DFT results

CsKNaSb (space group P-3m1), -3% uniaxial strain along [11-20]
functional: hybrid DFT (HSE06)
lattice parameter a: 5.688 Å
c lattice constant: 12.13 Å
D_calc: 3.156 g/cc
average nearest-neighbor distance: 3.480 Å
shortest Cs–neighbor distance in the first coordination shell: 3.850 Å
d_max from Cs to its first coordination shell: 4.527 Å

V5Ge (space group Cmmm, no. 65), at 10 GPa
functional: DFT (r2SCAN)
lattice parameter a: 4.073 Å
b lattice parameter: 12.13 Å
c lattice constant: 3.087 Å
D_calc: 7.127 g/cc
average nearest-neighbor distance: 2.517 Å
shortest Ge–neighbor distance in the first coordination shell: 2.555 Å

SnSi3 (space group P2/m)
functional: DFT (r2SCAN)
lattice parameter a: 6.670 Å
b lattice parameter: 4.026 Å
c lattice constant: 6.969 Å
D_calc: 3.602 g/cc
average nearest-neighbor distance: 2.409 Å
lattice angle β of the conventional cell: 90.28 deg

Ba2PtCuSb2 (space group Amm2, no. 38)
functional: DFT (r2SCAN)
lattice parameter a: 9.837 Å
b lattice parameter: 4.568 Å
c lattice constant: 7.920 Å
D_calc: 7.249 g/cc
average nearest-neighbor distance: 2.949 Å
average distance from Cu to its 3 nearest neighbors: 2.639 Å